According to rev-vdW-DF2, Sn₄SSeTe₂ (Pm) has a harmonic average of the effective mass of holes over crystal directions of 0.182 m₀.